Computed values

[HSE06@PBE] 2H-Si0.5Ge0.5 (10-10) surface, H-capped slab of thickness 6.8 Å: ionization energy = 4.93 eV
[r²SCAN] ordered Ta0.5Nb0.5As0.5P0.5 (010) surface (Imm2), 3.4 Å thick film: ionization energy = 5.04 eV
[r²SCAN] WSSe (R3m), free-standing 2D crystal, N = 3 layers (remark: doubtful): ionization energy = 3.93 eV
[PBE+D3(BJ)] GeSSe (P3m1), free-standing 2D crystal, layer count 1 (remark: doubtful): ionization energy = 5.95 eV
[GGA-PBE] cubic BaCl2 (111) surface (Fm-3m), 8.5 Å thick film: ionization energy = 7.07 eV
[GGA-PBEsol] MoSSe, N(S) center in a sheet, biaxially strained in plane by +1%, doped at 1 in 12 (remark: doubtful): ionization energy = 4.95 eV
[r²SCAN] SrCaPBr (110) surface (P4/mmm), 6.1 Å thick film: ionization energy = 3.65 eV
[PBEsol+D3] ordered Mg0.5Zn0.5O (11-20) surface (P3m1), 8.2 Å thick film: ionization energy = 5.49 eV